| Compound | Symmetry | Case | Functional | Mean distance from the doped site to its 3 nearest neighbours [Å] | Change in volume per atom [%] |
|---|---|---|---|---|---|
| monoclinic ordered Ge₀.₇₅Si₀.₂₅O₂ | P2/m | Cl_O center (site 4 of 4), doped with 12.5% chlorine | DFT (r2SCAN) | 2.562 | 27.89 |
| rhombohedral B₃N₂P | R32 | Si_N center (site 2 of 2), 1 of 12 replaced | PBE+D3(BJ) | 2.098 | 4.449 |